DFT results

Q: What does PBEsol ΔSCF on r²SCAN+rVV10 geometries give for a Cl atom (bonded to Mo, and to Ru of the surface) of intact adsorbed MoOCl4 on O-precovered Ru(0001) (0.25 ML, hcp sites, 2×2) (coverage 0.99 per nm²) (remark: not checked against measurements; at best metastable, as a reacted form is lower)?
A: The Cl 2p3/2 core-electron binding energy shift (ΔCEBE) relative to Cl bound to Mo in an isolated MoOCl$_{4}$ molecule once the adsorbate-free substrate's work function is added is -2.47 eV.

Q: What does PBEsol ΔSCF on r²SCAN+rVV10 geometries give for a Cl atom (in Cl3Ge; bonded to Ge; one of 3 alike) of reacted GeCl4 (split into Cl3Ge (on Si) and Cl (on Si)) on H-covered Si(100)-p(2×1) with all dimers doubly occupied (one H per dimer Si) (coverage 0.85 per nm²) (remark: not checked against measurements; other products may be lower)?
A: The E$_{B}$(Cl 2p3/2) − E$_{B}$(Cl 2p3/2, Cl bonded to Ge in GeCl$_{4}$ gas) is -2.87 eV.

Task: estimate the r²SCAN ΔSCF on r²SCAN+rVV10 geometries result for a Cl atom (bonded to Mo, and to Ti of the surface; Cl-Mo 2.37 Å, Cl-surface Ti 2.55 Å) of intact adsorbed MoOCl4 on (111) surface of TiN with a full oxygen overlayer where the next nitrogen layer would lie and hydrogen on every third oxygen atom (coverage 1.08 per nm²) (remark: not checked against measurements; an idealized termination; a bond of the surface opens).
Answer: Cl 2p3/2 core-electron binding energy shift (ΔCEBE) relative to Cl bound to Mo in an isolated MoOCl$_{4}$ molecule once the adsorbate-free substrate's work function is added -3.37 eV, Cl 2p3/2 BE shift, initial-state part (adsorbate-free surface WF added, reference: Cl bonded to Mo in gas-phase MoOCl$_{4}$) -1.74 eV and Cl 2p3/2 final-state shift (screening part only) vs. Mo-bonded Cl in MoOCl$_{4}$(g), after adding the adsorbate-free surface work function -1.63 eV

Task: estimate the r²SCAN ΔSCF on r²SCAN+rVV10 geometries result for a Cl atom (in Cl3MoO; bonded to Mo, and to 3 W of the surface) of the adsorbed product of the step MoOCl4 → MoOCl3* + Cl* on pristine tungsten (110) substrate (coverage 0.88 per nm²) (remark: not checked against measurements; not fully relaxed in its magnetic state; the product may have lower forms).
Answer: Cl 2p3/2 core-electron binding energy shift (ΔCEBE) relative to Cl bound to Mo in an isolated MoOCl$_{4}$ molecule once the adsorbate-free substrate's work function is added -1.25 eV, Cl 2p3/2 BE shift, initial-state part (adsorbate-free surface WF added, reference: Cl bonded to Mo in gas-phase MoOCl$_{4}$) 1.17 eV and Cl 2p3/2 final-state shift (screening part only) vs. Mo-bonded Cl in MoOCl$_{4}$(g), after adding the adsorbate-free surface work function -2.42 eV

Q: What does PBEsol ΔSCF on r²SCAN+rVV10 geometries give for a Cl atom (in C10H10ClHf; bonded to Hf, and to Hf of the surface) of the adsorbed product of the step O-H* + HfCp2Cl2 → O-Hf(C5H5)2Cl* + HCl on hydroxylated (-111) face of monoclinic-phase HfO$_{2}$ bearing 2.3 terminal and 2.3 bridging OH groups per square nanometer (coverage 0.76 per nm²) (remark: not checked against measurements; the product may have lower forms)?
A: The core-level Cl 2p3/2 binding-energy shift (relative to Cl bonded to Hf in gaseous HfCp2Cl2) is -0.15 eV.

Task: estimate the r²SCAN ΔSCF on r²SCAN+rVV10 geometries result for a Cl atom (in Cl3Hf; bonded to Hf, and to Zr of the surface; accepting an H bond from O) of the adsorbed product of the step O-H* + HfCl4 → O-HfCl3* + HCl on hydroxylated m-ZrO$_{2}$(001) at a bridging OH coverage of 7.5 nm⁻² (coverage 0.93 per nm²) (remark: not checked against measurements; the product may have lower forms).
Answer: E$_{B}$(Cl 2p3/2) − E$_{B}$(Cl 2p3/2, Cl bonded to Hf in HfCl$_{4}$ gas) -2.12 eV, Cl 2p3/2 initial-state shift vs. Hf-bound Cl in HfCl$_{4}$(g) -0.86 eV and final-state relaxation contribution to the Cl 2p3/2 chemical shift from chlorine bonded to hafnium in the free HfCl$_{4}$ molecule -1.26 eV

Q: What does PBEsol ΔSCF on r²SCAN+rVV10 geometries give for a Cl atom (in BCl2; bonded to B; Cl-B 1.75 Å) of reacted BCl3 (split into BCl2 (on O) and Cl (on Al)) on amorphous Al$_{2}$O$_{3}$ surface at a coverage of 7.2 F atoms per nm² (coverage 0.90 per nm²) (remark: not checked against measurements; one small patch, and a learned potential made the glass; the surface is metastable, as it has a lower form; other products may be lower)?
A: The E$_{B}$(Cl 2p3/2) − E$_{B}$(Cl 2p3/2, Cl bonded to B in BCl$_{3}$ gas) is -0.97 eV.

Task: estimate the RPBE ΔSCF on r²SCAN+rVV10 geometries result for a Cl atom (bonded to Si, and to Ru of the surface; one of 2 alike) of intact adsorbed SiH2Cl2 on clean RuAl(110) (coverage 1.00 per nm²) (remark: not checked against measurements; at best metastable, as a reacted form is lower).
Answer: Cl 2p3/2 core-electron binding energy shift (ΔCEBE) relative to Cl bound to Si in an isolated SiH$_{2}$Cl$_{2}$ molecule once the adsorbate-free substrate's work function is added -1.24 eV

Q: What does r²SCAN ΔSCF on r²SCAN+rVV10 geometries give for a Cl atom (in Cl2HSi; bonded to Si; one of 2 alike) of reacted SiHCl3 (split into Cl2HSi (on Ge) and Cl (on Ge)) on clean (100) surface of germanium with p(2×2) ordering of buckled dimers (coverage 0.78 per nm²) (remark: not checked against measurements; other products may be lower)?
A: The E$_{B}$(Cl 2p3/2) − E$_{B}$(Cl 2p3/2, Cl bonded to Si in SiHCl$_{3}$ gas) is -2.09 eV, the Cl 2p3/2 initial-state shift vs. Si-bound Cl in SiHCl$_{3}$(g) is -0.16 eV and the final-state relaxation contribution to the Cl 2p3/2 chemical shift from chlorine bonded to silicon in the free SiHCl$_{3}$ molecule is -1.93 eV.

Task: estimate the HSE06 ΔSCF on r²SCAN+rVV10 geometries result for a Cl atom (in Cl3Hf; bonded to Hf; one of 2 alike) of the adsorbed product of the step O-H* + HfCl4 → O-HfCl3* + HCl on hydroxylated β-Ga2O3(010), with 5.8 terminal OH and 5.8 bridging OH per nm² (coverage 0.73 per nm²) (remark: not checked against measurements; the product may have lower forms).
Answer: E$_{B}$(Cl 2p3/2) − E$_{B}$(Cl 2p3/2, Cl bonded to Hf in HfCl$_{4}$ gas) -2.34 eV

Q: What does RPBE ΔSCF on r²SCAN+rVV10 geometries give for a Cl atom (bonded to Si and Co of the surface; one of 2 alike) of reacted Cl2 (split into 2 × Cl (on Co and Si)) on adsorbate-free CoSi$_{2}$(111) cut to expose an intact Si-Co-Si sandwich layer (coverage 0.91 per nm²) (remark: not checked against measurements; other products may be lower)?
A: The Cl 2p3/2 core-level shift vs. Cl-bonded Cl in gaseous Cl$_{2}$ (adsorbate-free surface work function added to the binding energy) is -4.02 eV.

Q: What does HSE06 ΔSCF on r²SCAN+rVV10 geometries give for a Cl atom (bonded to Ga of the surface) of reacted BCl3 (split into BCl2 (on O and Zn) and Cl (on Ga)) on bare non-crystalline InGaZnO$_{4}$ (coverage 0.86 per nm²) (remark: not checked against measurements; one small patch, and a learned potential made the glass; other products may be lower)?
A: The E$_{B}$(Cl 2p3/2) − E$_{B}$(Cl 2p3/2, Cl bonded to B in BCl$_{3}$ gas) is -2.10 eV.

Q: What does PBEsol ΔSCF on r²SCAN+rVV10 geometries give for a Cl atom (in Cl5Si2; bonded to Si; Cl-Si 2.12 Å; one of 3 alike) of reacted Si2Cl6 (split into Cl5Si2 (on Cu) and Cl (on Cu)) on pristine copper (111) substrate (coverage 1.14 per nm²) (remark: not checked against measurements; other products may be lower)?
A: The Cl 2p3/2 core-electron binding energy shift (ΔCEBE) relative to Cl bound to Si in an isolated Si$_{2}$Cl$_{6}$ molecule once the adsorbate-free substrate's work function is added is -2.61 eV.

Q: What does PBEsol ΔSCF on r²SCAN+rVV10 geometries give for a Cl atom (bonded to Mo; one of 2 alike) of intact adsorbed MoO2Cl2 on clean GaAs(110) (coverage 0.74 per nm²) (remark: not checked against measurements; less sure, as electrons probably drifted into a level that the hole pulls down)?
A: The E$_{B}$(Cl 2p3/2) − E$_{B}$(Cl 2p3/2, Cl bonded to Mo in MoO$_{2}$Cl$_{2}$ gas) is -3.29 eV.

Q: What does HSE06 ΔSCF on r²SCAN+rVV10 geometries give for a Cl atom (in Cl3HHfLaO2; bonded to Hf; one of 2 alike) of the adsorbed product of the step La-O-H* + HfCl4 → La-O-HfCl3* + HCl (earlier: LaCp3 binds at O-H and loses Cp as CpH, then H2O replaces the grafted group's Cp with OH, releasing CpH (twice)) on α-cristobalite SiO$_{2}$(101) with 4.9 Q³ silanols/nm² (coverage 0.61 per nm²) (remark: not checked against measurements; the product may have lower forms)?
A: The E$_{B}$(Cl 2p3/2) − E$_{B}$(Cl 2p3/2, Cl bonded to Hf in HfCl$_{4}$ gas) is -1.58 eV.

Q: What does HSE06 ΔSCF on r²SCAN+rVV10 geometries give for a Cl atom (bonded to B; accepting 2 H bonds from N; one of 3 alike) of intact adsorbed BCl3 on NH$_{2}$/NH$_{3}$-terminated AlN(0001) (3:1, one adsorbate on each top Al atom) (coverage 1.00 per nm²) (remark: not checked against measurements; the slab has an unscreened polarization field)?
A: The E$_{B}$(Cl 2p3/2) − E$_{B}$(Cl 2p3/2, Cl bonded to B in BCl$_{3}$ gas) is -3.91 eV.